monoclinic Sc₅SiSe₄S (space group C2/m, #12), biaxially strained by -3% in the (001) plane | r²SCAN | longest center-to-vertex distance in the Si coordination polyhedron 2.665 angstrom | relative change in the (001) interplanar spacing 1.566 %
orthorhombic Sr₂Mn₄Si₃Ge (space group Amm2, #38), 6 GPa | GGA-PBEsol | longest center-to-vertex distance in the Si coordination polyhedron 2.329 angstrom | ΔV/V -6.121 %
monoclinic Ni₄SiGe₃ (space group Pm, #6), biaxially strained by +1.5% in the (010) plane | r²SCAN | longest center-to-vertex distance in the Si coordination polyhedron 2.441 angstrom | relative change in the (010) interplanar spacing -1.834 %
X2-YSO (space group C2/c, #15), biaxially strained by +1% in the (010) plane | r²SCAN | longest center-to-vertex distance in the Si coordination polyhedron 1.647 angstrom | relative change in the (010) interplanar spacing -0.460 %
orthorhombic copper metasilicate (space group Pmma, #51), biaxially strained by -1.6% in the (001) plane | r²SCAN+D3(BJ) (remark: not the ground state) | longest center-to-vertex distance in the Si coordination polyhedron 1.654 angstrom | relative change in the (001) interplanar spacing 2.144 %
orthorhombic Sc₂MnCuSi₄ (space group Amm2, #38), biaxially strained by +1.2% in the (001) plane | r²SCAN | longest center-to-vertex distance in the Si coordination polyhedron 3.057 angstrom | relative change in the (001) interplanar spacing -0.648 %
monoclinic Si₅C₂Sn₃ (space group Cm, #8), 5 GPa | r²SCAN | longest center-to-vertex distance in the Si coordination polyhedron 2.717 angstrom | ΔV/V -5.152 %
orthorhombic TiCoSi (space group Pnma, #62), 8 GPa | r²SCAN | longest center-to-vertex distance in the Si coordination polyhedron 2.588 angstrom | ΔV/V -3.711 %
orthorhombic Rb₂SiSb₂ (space group Ibam, #72), biaxially strained by +0.5% in the (010) plane | HSE06 | longest center-to-vertex distance in the Si coordination polyhedron 2.608 angstrom | relative change in the (010) interplanar spacing -0.186 %
Ag2HgSiS4 (space group Pmn21), -4.5% biaxial strain in the (001) plane | HSE06 | longest center-to-vertex distance in the Si coordination polyhedron 2.118 angstrom | relative change in the (001) interplanar spacing 3.989 %
orthorhombic HfNb₂Pd₁₅Si₃ (space group Cmmm, #65), -0.8% uniaxial deformation along [010] | r²SCAN | longest center-to-vertex distance in the Si coordination polyhedron 2.453 angstrom | average Poisson strain 0.256 %
orthorhombic magnesium silicide (space group Pnma, #62) | r²SCAN | longest center-to-vertex distance in the Si coordination polyhedron 3.070 angstrom